First-principles data

The N-Al pair (NO–AlZr) in HfO4Zr in Pc (an ordered alloy, in its lowest form at each charge) was studied in HSE (remark: the supercell may bias an open shell's anisotropy; not checked against measurements), where its lowest of the three principal elastic dipole components, charge -1, Fermi level pinned to the VBM (positive = lattice dilation) equals -5.6 eV, its P2 (principal elastic dipole components ordered P1 ≤ P2 ≤ P3, positive = expansive), q = -1, EF = E_VBM equals -3.3 eV and its largest eigenvalue of the defect force-dipole tensor at charge -1, with the Fermi level at the valence band edge (positive when the defect expands the lattice) equals 4.3 eV. K incorporated on the Al sublattice (KAl) in AlN (in its lowest form at each charge) was studied in r²SCAN (remark: not checked against measurements), where its lowest of the three principal elastic dipole components, charge -2, Fermi level pinned to the VBM (positive = lattice dilation) equals 8.1 eV, its P2 (principal elastic dipole components ordered P1 ≤ P2 ≤ P3, positive = expansive), q = -2, EF = E_VBM equals 31.1 eV and its largest eigenvalue of the defect force-dipole tensor at charge -2, with the Fermi level at the valence band edge (positive when the defect expands the lattice) equals 31.1 eV. The B-B pair (BSi–BC) in zinc-blende CSi (in its lowest form at each charge) was studied in r²SCAN (remark: not checked against measurements), where its lowest of the three principal elastic dipole components, charge +1, Fermi level pinned to the VBM (positive = lattice dilation) equals -4.9 eV, its P2 (principal elastic dipole components ordered P1 ≤ P2 ≤ P3, positive = expansive), q = +1, EF = E_VBM equals 0.5 eV and its largest eigenvalue of the defect force-dipole tensor at charge +1, with the Fermi level at the valence band edge (positive when the defect expands the lattice) equals 2.5 eV. Within HSE, Cd on Si's site in diamond cubic Si in Fd-3m (in its lowest form at each charge) is found to have a lowest of the three principal elastic dipole components, charge -1, Fermi level pinned to the VBM (positive = lattice dilation) of 1.2 eV, a P2 (principal elastic dipole components ordered P1 ≤ P2 ≤ P3, positive = expansive), q = -1, EF = E_VBM of 8.7 eV and a largest eigenvalue of the defect force-dipole tensor at charge -1, with the Fermi level at the valence band edge (positive when the defect expands the lattice) of 8.7 eV.